Calculated properties

Calculations on the cubic TiC(100)/tetragonal SnO(001) interface with r2SCAN+rVV10 yield a minimum interfacial distance of 2.11 Å and an interface dipole potential step ΔV of 0.77 eV.
Calculations on the hexagonal YSi2(10-11)/cubic GeTe(100) interface with r2SCAN+rVV10 yield a minimum interfacial distance of 2.49 Å and an interface dipole potential step ΔV of -0.11 eV.
With r2SCAN+rVV10, we obtain for the cubic YPt3(100)/InSe(0001) (P6_3/mmc) interface a minimum interfacial distance of 2.43 Å and an interface dipole potential step ΔV of -1.00 eV.
Calculations on the cubic GeTe(110)/SiO2(100) (P4_12_12) interface with r2SCAN+rVV10 yield a minimum interfacial distance of 1.81 Å.
With r2SCAN+rVV10, we obtain for the cubic YbHg(110)/rhombohedral Sb2Te2Se(0001) interface a minimum interfacial distance of 2.97 Å and an interface dipole potential step ΔV of -0.59 eV.
Calculations on the hexagonal Tc(10-10)/triclinic HfZrO4(110) [baddeleyite (110)] interface with r2SCAN+rVV10 yield a minimum interfacial distance of 2.05 Å and an interface dipole potential step ΔV of 1.24 eV.
Calculations on Pmmn Ag3Sn(100) on F-43m BN(110) with r2SCAN+rVV10 yield a minimum interfacial distance of 2.89 Å and an interface dipole potential step ΔV of 0.38 eV.
Calculations on the hexagonal WC(10-10)/orthorhombic PbZrO3(001) interface with r2SCAN+rVV10 yield a minimum interfacial distance of 2.22 Å and an interface dipole potential step ΔV of 1.55 eV.